r2SCAN meta-GGA run on MgLaAgSi2(100) (space group I-4m2, #119), 4.2 Å thick finished: WF = 3.18 eV
r2SCAN meta-GGA run on UPt4B (space group P6/mmm), Cu substituting for Pt (next to 2 B), 12.5% Cu finished: DOS near EF (about ±0.4 eV) = 0.647 states/eV per atom, spin polarization near the Fermi level = 46.46 %, net μ_spin per cell = 5.351 Bohr magnetons, highest spin magnetic moment among all atomic sites = 2.540 Bohr magnetons
DFT (PBEsol) run on marcasite-type NiSe2 (space group Pnnm), (001) surface, 3.6 Å film finished: DOS near EF (about ±0.2 eV) = 0.268 states/eV per atom
HSE12s run on ZrTiTa3Si4 (space group P21, #4) finished: cell volume per atom = 15.9 Å3/atom
MS2 run on OsCd2C6N6 (space group P-31m), neutral Cd vacancy, 30-atom cell, from the pure elements (remark: doubtful: it includes the strain energy of another functional's geometry) finished: ΔEf = 5.07 eV
DFT (PBEsol) run on Ba5LaO6 (space group C2/m, #12), neutral O vacancy defect (site 2 of 2), 36 atoms/cell finished: DOS near EF (about ±0.4 eV) = 0.285 states/eV per atom
MACE-MPA-0 (machine-learned potential) run on Co2NiCuAl4 (space group Amm2, #38), neutral N in an interstitial position, 32-atom simulation cell, with respect to the elemental phases finished: ΔEf = 1.04 eV
r²SCAN+D3(BJ)-ATM run on WAlO4 (space group C2/m, #12), Se incorporated on the W sublattice, substitution level 1/6 (remark: doubtful: it includes the strain energy of another functional's geometry) finished: substitution energy E_sub = 5.96 eV
r²SCAN+D3(BJ) run on MgCd2O3(100) (space group Cmc21, #36), 10.5 Å thick finished: theoretical smallest direct gap = 1.554 eV
BEEF-vdW run on LaGa2SiGe (space group P3m1) finished: DOS near EF (about ±0.4 eV) = 0.363 states/eV per atom
DFT (PBEsol) run on Ta3Nb4Fe (space group P4/mmm), neutral Ta vacancy (14-fold site), 32-atom cell finished: DOS near EF (about ±0.4 eV) = 1.111 states/eV per atom, spin polarization near the Fermi level = 2.47 %, highest spin magnetic moment among all atomic sites = 1.390 Bohr magnetons
HSE06 hybrid DFT run on TlGaO2 (space group Ima2), (010) surface, 4.0 Å film finished: average nearest-neighbour interatomic distance = 1.924 angstrom, film thickness t from the outermost nuclear positions = 2.768 angstrom, shortest interatomic distance = 1.725 angstrom
MS-B86bl run on YZn2Ga2 (space group I4/mmm), La substituting for Y, 20% La (remark: doubtful: differences from other cells or methods may come from unequal k-meshes, smearings or other settings) finished: DOS near EF (about ±0.4 eV) = 0.272 states/eV per atom
TM run on LaPdSn (space group P31m, #157), neutral Pd antisite on the Sn site, 27-atom simulation cell, with respect to the elemental phases (remark: doubtful: it includes the strain energy of another functional's geometry) finished: ΔEf = 1.32 eV
optPBE-vdW run on Ba3Cu2O6(101) (space group I4/mmm, #139), 7.7 Å thick finished: theoretical E_gap = 0.00 eV
DFT (PBEsol) run on CdSn2Te3(100) (space group I4/mmm, #139), 6.6 Å thick finished: theoretical E_gap = 0.00 eV
HSE06 hybrid DFT run on CsBr2 (space group I4/mmm), (110) surface, 13.8 Å film finished: average nearest-neighbour interatomic distance = 2.996 angstrom, film thickness t from the outermost nuclear positions = 10.73 angstrom, shortest interatomic distance = 2.404 angstrom
r2SCAN meta-GGA run on Nb9Te16Se2 (space group P1), close pair finished: shortest Se···Se pair distance d_min = 3.513 angstrom
r2SCAN meta-GGA run on Mg2Cd3S3Te2(11-20) (space group R3m, #160), 6.4 Å thick finished: E_vac − E_CBM = 3.58 eV
DFT (PBEsol) run on Pd5Sn (space group Cmmm, #65), neutral Sn antisite on the Pd site (site 1 of 3), supercell size: 36 atoms, chemical potential limit: Pd-rich finished: ΔEf = 1.82 eV
DFT (PBEsol) run on HoCu2Si2 (space group I4/mmm, #139) finished: lattice constant a = 3.923 angstrom, unit cell dimension c = 9.882 angstrom [experiment: a = 3.951, c = 9.972 Å (ThCr2Si2 type, powder, 300 K, X-ray diffraction)]
DD-RSH-CAM run on ordered Rb2S0.5Te0.5 (space group R-3m, #166) finished: theoretical E_gap = 3.59 eV
r2SCAN meta-GGA run on ordered Cd0.375Zn0.625O (space group Pm, #6) finished: mean nearest-neighbour (NN) distance of cadmium for a coordination number of 4 = 2.173 angstrom
r²SCAN+rVV10+SOC run on TiBr2 (space group C2/m, #12), ultrathin sheet, 3L finished: E_vac − E_CBM = 4.24 eV